First-principles data

Crystal	Symmetry	Case	Functional	Remark	Calculated energy band gap [eV]
LiSb₃O₄Cl₂	Amm2	(110) slab, 3.7 Å film	hybrid DFT (HSE06)	-	3.94
Al₄ScY₅	P4/mmm	(110) slab, 7.5 Å film	DFT (r2SCAN)	-	0.00
Ba2TaO4	I4/mmm	(001) surface, 6.6 Å film	HISS	-	0.00
AgAuYMg	F4̄3m	(110) slab, 4.9 Å film	hybrid DFT (HSE06)	-	0.00
Sn₂MgCa₂BaO₈	P3̄	-	hybrid DFT (HSE06)	-	4.36
Al₂Ga₃Y	P3̄m1	(101̄0) slab, 11.7 Å film	r²SCAN+SOC	-	0.00
beta-RbSiH₃	-	-	r²SCAN+D3(BJ)	-	2.22
PtCo₃Fe	P2₁/m	(010) slab, 5.4 Å film	EV93	-	0.00
NiAgCu2	I4/mmm	(100) surface, 3.7 Å film	HISS	-	0.00
Mn₇Nb₆	R3̄m	(101̄1) slab, 8.2 Å film	DFT (r2SCAN)	doubtful	0.00
RuNb₂	P3̄m1	(101̄0) slab, 11.7 Å film	MS1	-	0.00
AlFe₃Ge	R3̄m	(101̄1) slab, 16.8 Å film	hybrid DFT (HSE06)	-	0.00
Hg₆Te₅Se	Pm	-	DFT (r2SCAN)	-	0.00
ordered Sn₀.₆Ge₀.₄SSe	Cm	two-dimensional (2D) nanosheet, 2 layers	PBEsol+D3(BJ)	-	0.29
MgI₂	P3m1	two-dimensional (2D) nanosheet, 1 layer	r²SCAN+D3(BJ)+SOC	-	3.94
Al₂PtSr	R3̄m	(101̄0) slab, 9.9 Å film	DFT (r2SCAN)	-	0.00
In₄ZnCa	-	(110)-oriented film, about 13 Å thick (on the ordered crystal's own axes)	hybrid DFT (HSE06)	-	0.00
AgZnGa	P3m1	(11-20) surface, 5.8 Å film	DFT (PBEsol)	-	0.00
Mg₂Ba₃	P4/mmm	(101) slab, 4.2 Å film	HSE03	-	0.00
ordered NbW₀.₅Mo₀.₅C₂	P3m1	(112̄0) slab, 5.9 Å film	DFT (PBEsol)	-	0.00
Cd₄ZnSc₆Si	Amm2	-	hybrid DFT (HSE06)	-	0.00
Zr3TiTe8	R-3m	sheet, 3 layers	DFT-LDA	-	0.00
Ti₂Zr₂CN₃	R3m	(112̄0) slab, 6.3 Å film	DFT (PBEsol)	-	0.00
AuKCl₂	C2/m	(100) slab, 16.3 Å film	HISS+SOC	-	5.44
AlAg₂Te₃	Cc	(010) slab, 19.9 Å film	hybrid DFT (HSE06)	-	0.00
B3PAsSb	Cm	(010) surface, 8.5 Å film	hybrid DFT (HSE06)	-	1.27
ordered GaGeTe₀.₇₅S₀.₂₅	Pm	-	r²SCAN+D3(BJ)	-	0.70
Al₄Ru₅Ti	P4/mmm	(110) slab, 6.4 Å film	hybrid DFT (HSE06)	-	0.00
Au₄PdCa₅	P4/mmm	(110) slab, 5.0 Å film	hybrid DFT (HSE06)	-	0.00
Ga₂Ru₄Sc₃Hf₃	I4/mmm	-	HISS	-	0.00
MgY8S4	I4/m	-	hybrid DFT (HSE06)	-	0.00
ScPdAu4	C2/m	-	hybrid DFT (HSE06)	-	0.00